Calculated properties

Calculations on interstitial H (H(i)) diffusion in tungsten disilicide (WSi2) in I4/mmm, #139 with r²SCAN+rVV10 on rescaled r²SCAN geometries (remark: not checked against measurements) yield a migration barrier for diffusion in three dimensions (without zero-point energy) of 0.73 eV and a migration barrier for diffusion in three dimensions (with zero-point energy from r2SCAN) of 0.70 eV. With RPBE on rescaled r²SCAN geometries, we obtain for interstitial S (S(i)) diffusion in tungsten carbide (WC) in P-6m2, #187 (stable configuration: substitutional S on the C sublattice plus the ejected C atom) (remark: not checked against measurements; the small cell strains the saddle, raising its energy; a lower path may have been missed) a migration barrier for diffusion in three dimensions (without zero-point energy) of 4.86 eV and a migration barrier for diffusion in three dimensions (with zero-point energy from r2SCAN) of 4.86 eV. With PBEsol on rescaled r²SCAN geometries, we obtain for interstitial I (I(i)) diffusion in rhodium silicide (RhSi) in Pnma, #62 (stable configuration: substitutional I on the Si sublattice plus the ejected Si atom) (remark: not checked against measurements; the lowest interstitial has a host atom off its site, which may take a high barrier to reach; the small cell strains the interstitial, raising its energy; the small cell strains the saddle, raising its energy; a lower path may have been missed) a migration barrier for diffusion in three dimensions (without zero-point energy) of 2.91 eV and a migration barrier for diffusion in three dimensions (with zero-point energy from r2SCAN) of 2.89 eV. Calculations on Br migration by the interstitial mechanism in AuAl2 in Fm-3m with r2SCAN (remark: not checked against measurements; the lowest interstitial has a host atom off its site, which may take a high barrier to reach; in the undisturbed crystal it would dissolve less, bind to vacancies much more strongly and perhaps move faster; the barrier differs much at the rougher settings that chose the path; reaching this path from the most stable site may cost more) yield a migration barrier for diffusion in three dimensions (without zero-point energy) of 0.77 eV and a migration barrier for diffusion in three dimensions (with zero-point energy) of 0.77 eV. Calculations on interstitial He (He(i)) diffusion in titanium monocarbide (TiC) in Fm-3m, #225 (stable configuration: substitutional He on the C sublattice plus the ejected C atom) with r2SCAN (remark: not checked against measurements; reaching this path from the most stable site may cost more) yield a migration barrier for diffusion in three dimensions (without zero-point energy) of 1.10 eV and a migration barrier for diffusion in three dimensions (with zero-point energy) of 1.14 eV. Calculations on interstitial He (He(i)) diffusion in zirconium mononitride (ZrN) in Fm-3m, #225 with PBEsol on rescaled r²SCAN geometries (remark: not checked against measurements) yield a migration barrier for diffusion in three dimensions (without zero-point energy) of 1.05 eV and a migration barrier for diffusion in three dimensions (with zero-point energy from r2SCAN) of 1.04 eV. With PBEsol on rescaled r²SCAN geometries, we obtain for interstitial B (B(i)) diffusion in tantalum mononitride (TaN) in P-62m, #189 (stable configuration: substitutional B on the N sublattice plus the ejected N atom) (remark: not checked against measurements) a migration barrier for diffusion in three dimensions (without zero-point energy) of 3.25 eV and a migration barrier for diffusion in three dimensions (with zero-point energy from r2SCAN) of 3.27 eV. With r²SCAN+rVV10 on rescaled r²SCAN geometries, we obtain for C migration by the interstitial mechanism in IrO2 in P42/mnm (at rest C takes a site of O and pushes that atom out) (remark: not checked against measurements) a migration barrier for diffusion in three dimensions (without zero-point energy) of 1.88 eV and a migration barrier for diffusion in three dimensions (with zero-point energy from r2SCAN) of 1.85 eV.